r2SCAN with HSE06's shift predicts that amorphous Si53Ti22Al14Zn11 oxide (remark: a learned potential made the glass) has a calculated band gap energy by the Tauc method of 4.48 eV and an optical constant n at 633 nm of 1.714. r2SCAN with HSE06's shift predicts that amorphous Si93Sr7 oxynitride with 67% N (remark: a learned potential made the glass) has a calculated band gap energy by the Tauc method of 4.65 eV and an optical constant n at 633 nm of 1.904. r2SCAN with HSE06's shift predicts that amorphous Ti42Te58 oxide (remark: a learned potential made the glass) has a calculated band gap energy by the Tauc method of 3.57 eV and an optical constant n at 633 nm of 2.255. r2SCAN with HSE06's shift predicts that amorphous Ge32Te53S15 (remark: a learned potential made the glass; this method failed a lab check: Tauc gap, between like materials) has a calculated band gap energy by the Tauc method of 0.525 eV. r2SCAN with HSE06's shift gives amorphous Si65B35 oxynitride with 65% N (remark: a learned potential made the glass) a calculated band gap energy by the Tauc method of 4.52 eV and an optical constant n at 633 nm of 1.815. r2SCAN with HSE06's shift gives amorphous Si0.87Al0.13O1.766N0.113 (remark: a learned potential made the glass) a calculated band gap energy by the Tauc method of 6.65 eV and an optical constant n at 633 nm of 1.538. r2SCAN with HSE06's shift predicts that amorphous Al50Si30Li20 oxide (remark: a learned potential made the glass) has a calculated band gap energy by the Tauc method of 6.19 eV and an optical constant n at 633 nm of 1.583. r2SCAN with HSE06's shift gives amorphous Ge32Si10Te58 (remark: a learned potential made the glass; this method failed a lab check: Tauc gap, between like materials) a calculated band gap energy by the Tauc method of 0.583 eV. r2SCAN with HSE06's shift gives amorphous Ge50Se25Te25 (remark: a learned potential made the glass; this method failed a lab check: Tauc gap, between like materials) a calculated band gap energy by the Tauc method of 0.518 eV. r2SCAN with HSE06's shift predicts that amorphous Si0.53Mg0.39B0.08O1.01N0.373 (remark: a learned potential made the glass) has a calculated band gap energy by the Tauc method of 5.41 eV and an optical constant n at 633 nm of 1.689. r2SCAN with HSE06's shift predicts that amorphous 65.3Al2O3–21.5TiO2–13.2ZrO2 (mol%) (remark: a learned potential made the glass) has a calculated band gap energy by the Tauc method of 4.51 eV and an optical constant n at 633 nm of 1.813. r2SCAN with HSE06's shift predicts that amorphous 77.6SiO2–9.3Al2O3–13.1SrO (mol%) (remark: a learned potential made the glass) has a calculated band gap energy by the Tauc method of 6.82 eV and an optical constant n at 633 nm of 1.525. r2SCAN with HSE06's shift predicts that amorphous Si oxynitride with 40% N (remark: a learned potential made the glass) has a calculated band gap energy by the Tauc method of 5.34 eV and an optical constant n at 633 nm of 1.724. r2SCAN with HSE06's shift predicts that amorphous Si55Ca18Mg18B9 oxynitride with 30% N (remark: a learned potential made the glass) has a calculated band gap energy by the Tauc method of 5.23 eV and an optical constant n at 633 nm of 1.719. r2SCAN with HSE06's shift gives amorphous Zr58Hf42 oxynitride with 20% N (remark: a learned potential made the glass) a calculated band gap energy by the Tauc method of 3.73 eV and an optical constant n at 633 nm of 2.322. r2SCAN with HSE06's shift gives amorphous 57ZrO2–43HfO2 (mol%) (remark: a learned potential made the glass) a calculated band gap energy by the Tauc method of 5.13 eV and an optical constant n at 633 nm of 2.168. r2SCAN with HSE06's shift predicts that amorphous 21.2In2O3–42.4SnO2–36.4GeO2 (mol%) (remark: a learned potential made the glass) has a calculated band gap energy by the Tauc method of 2.58 eV and an optical constant n at 633 nm of 1.989. r2SCAN with HSE06's shift gives amorphous Ti50Nb40W10 oxide (remark: a learned potential made the glass) a calculated band gap energy by the Tauc method of 3.95 eV and an optical constant n at 633 nm of 2.309. r2SCAN with HSE06's shift predicts that amorphous 63.9SiO2–33GeO2–3.1Al2O3 (mol%) (remark: a learned potential made the glass) has a calculated band gap energy by the Tauc method of 5.94 eV and an optical constant n at 633 nm of 1.525. r2SCAN with HSE06's shift predicts that amorphous 32.4Al2O3–41.4TiO2–20.7HfO2–5.5Lu2O3 (mol%) (remark: a learned potential made the glass) has a calculated band gap energy by the Tauc method of 4.29 eV and an optical constant n at 633 nm of 2.021. r2SCAN with HSE06's shift gives amorphous 90.5Ta2O5–9.5HfO2 (mol%) (remark: a learned potential made the glass) a calculated band gap energy by the Tauc method of 4.63 eV and an optical constant n at 633 nm of 2.135. r2SCAN with HSE06's shift predicts that amorphous 43.9Al2O3–24.5MgO–20.1GeO2–11.5SiO2 (mol%) (remark: a learned potential made the glass) has a calculated band gap energy by the Tauc method of 5.11 eV and an optical constant n at 633 nm of 1.673. r2SCAN with HSE06's shift gives amorphous Si0.64Al0.31Ca0.05O0.584N0.807 (remark: a learned potential made the glass) a calculated band gap energy by the Tauc method of 4.99 eV and an optical constant n at 633 nm of 1.848. r2SCAN with HSE06's shift predicts that amorphous As30Si24Te26Se20 (remark: a learned potential made the glass; this method failed a lab check: Tauc gap, between like materials) has a calculated band gap energy by the Tauc method of 1.23 eV. r2SCAN with HSE06's shift gives amorphous Ge37Sb14Te39Se10 (remark: a learned potential made the glass; this method failed a lab check: Tauc gap, between like materials) a calculated band gap energy by the Tauc method of 0.494 eV. r2SCAN with HSE06's shift gives amorphous Pb31Ti29Bi21La19 oxide (remark: a learned potential made the glass) a calculated band gap energy by the Tauc method of 3.26 eV and an optical constant n at 633 nm of 2.337. r2SCAN with HSE06's shift predicts that amorphous 33.3Bi2O3–48PbO–18.7ZrO2 (mol%) (remark: a learned potential made the glass) has a calculated band gap energy by the Tauc method of 2.95 eV and an optical constant n at 633 nm of 2.316. r2SCAN with HSE06's shift predicts that amorphous Si0.78B0.22O0.965N0.617 (remark: a learned potential made the glass) has a calculated band gap energy by the Tauc method of 5.56 eV and an optical constant n at 633 nm of 1.657. r2SCAN with HSE06's shift predicts that amorphous Ge50Sb13S21Se16 (remark: a learned potential made the glass; this method failed a lab check: Tauc gap, between like materials) has a calculated band gap energy by the Tauc method of 0.481 eV. r2SCAN with HSE06's shift predicts that amorphous 55.1HfO2–32.6TiO2–12.4Al2O3 (mol%) (remark: a learned potential made the glass) has a calculated band gap energy by the Tauc method of 4.20 eV and an optical constant n at 633 nm of 2.124. r2SCAN with HSE06's shift predicts that amorphous Ge30Si16Se54 (remark: a learned potential made the glass; this method failed a lab check: Tauc gap, between like materials) has a calculated band gap energy by the Tauc method of 1.30 eV. r2SCAN with HSE06's shift predicts that amorphous Al0.8Si0.15B0.05O1.393N0.121 (remark: a learned potential made the glass) has a calculated band gap energy by the Tauc method of 5.58 eV and an optical constant n at 633 nm of 1.698.